DFT results

Q: What does r2SCAN+rVV10 give for the reaction MoCl5 → MoCl4* + Cl* at a full inhibitor layer of N,N-dimethylaniline (bound by PhNMe2 → C8H10N* + ½ H2; 2.0 per nm²) on bare Mo(110) (1.54 nm² cell) (remark: not checked against measurements)?
A: The energy of the adsorbed products relative to the separated reactants is -3.00 eV.